Simulation summary

[DFT (r2SCAN)] Mg4RhGa in I4/mcm: density of states within about 0.4 eV of the Fermi energy = 0.353 states/eV per atom
[LDA (VWN)] Nb3Ir in Pm-3n: density of states within about 0.4 eV of the Fermi energy = 0.789 states/eV per atom
[r2SCAN+rVV10] TiCo2B4 in Immm: density of states within about 0.4 eV of the Fermi energy = 0.440 states/eV per atom
[BEEF-vdW] ScNb2Al in P4/mmm: density of states within about 0.4 eV of the Fermi energy = 0.899 states/eV per atom
[DFT (r2SCAN)] TiV2SnO in Cmcm: density of states within about 0.4 eV of the Fermi energy = 0.630 states/eV per atom
[hybrid DFT (HSE06)] YIrZn in Cmcm, V_Ir⁰ center, supercell size: 36 atoms: density of states within about 0.4 eV of the Fermi energy = 0.405 states/eV per atom
[hybrid DFT (HSE06)] Sc5S7 in C2/m: density of states within about 0.4 eV of the Fermi energy = 0.153 states/eV per atom
[r2SCAN+D3(BJ)] Hf3AuCu2Zn3 in P31m: density of states within about 0.4 eV of the Fermi energy = 0.530 states/eV per atom
[hybrid DFT (HSE06)] Pb3Sn2HgTe6 in Pm, Al_Pb center (site 2 of 3), on 1 of 6 sublattice sites: density of states within about 0.4 eV of the Fermi energy = 0.160 states/eV per atom
[hybrid DFT (HSE06)] SrNi4SbAs2 in P4/mmm, Sr_i⁰ center, supercell size: 32 atoms: density of states within about 0.4 eV of the Fermi energy = 0.552 states/eV per atom
[DFT (LDA)] Ti3Pd2PtGe2Si in Amm2 (remark: doubtful: the average over energy may be far from the value at the Fermi level itself, and can even change the other way): density of states within about 0.4 eV of the Fermi energy = 0.674 states/eV per atom
[DFT-PBEsol] Ir3Co in C2/m, Pd_Ir center (next to 3 Co and 9 Ir), on 1 of 27 sublattice sites: density of states within about 0.4 eV of the Fermi energy = 1.072 states/eV per atom, spin polarization near EF = -12.30 %, net spin magnetic moment per cell = 13.92 μB, largest atomic spin magnetic moment = 1.586 μB